Simulation summary

[r²SCAN+rVV10] Ba8PdGa2 (C2/m, monoclinic): electrons per atom (filled shells, Ba 5p) = 6.0, band centre from the Fermi level (filled shells, Ba 5p) = -14.44 eV, electrons per atom (filled shells, Pd 4d) = 9.7, band centre from the Fermi level (filled shells, Pd 4d) = -3.20 eV, electrons per atom (filled shells, Ga 4s) = 1.8, band centre from the Fermi level (filled shells, Ga 4s) = -5.57 eV